{"formula": "strontium germanate", "sg": "P1̄, #2", "xc": "r2SCAN meta-GGA", "clamped-ion permittivity ε_∞ computed with the r2SCAN functional": 3.01}
{"formula": "(1 0 0)-oriented intermetallic Fe₈Co₃Pt surface", "sg": "I4/mmm, #139", "xc": "r2SCAN meta-GGA", "surface energy [J m-2]": 2.5}
{"formula": "Hf₄CN₃", "sg": "P4/mmm, #123", "xc": "DFT (PBEsol)", "bulk elastic modulus [GPa]": 275}
{"formula": "BeAg₂SiTe₄", "sg": "I4̄, #82", "xc": "HSE06 hybrid DFT", "calculated minimum vertical gap between the valence and conduction bands [eV]": 1.90, "mass per unit volume [g/cm³]": 5.65, "ΔE vs. competing phases [meV per atom]": -9}
{"formula": "Ag2PdPtS4", "sg": "Cmmm", "case": "(010) surface", "xc": "r2SCAN meta-GGA", "remark": "may be polar", "surface energy [J m-2]": 0.6}
{"formula": "sodium scandium arsenide Na₄ScAs", "sg": "P4/nmm, #129", "xc": "r2SCAN meta-GGA", "cell volume per atom [Å^3/atom]": 32}
{"formula": "lithium ferrite", "sg": "P4₃32, #212", "xc": "r2SCAN meta-GGA", "mass per unit volume [g/cm³]": 4.81, "ΔE vs. competing phases [meV per atom]": -24, "atomization energy per atom [eV atom⁻¹]": 5.18, "expt.": "density = 4.75 g/cm³ (ordered structure, x-ray)"}
{"formula": "InZn₃PTe₃", "sg": "R3m, #160", "xc": "r2SCAN meta-GGA", "clamped-ion permittivity ε_∞ computed with the r2SCAN functional": 8.64}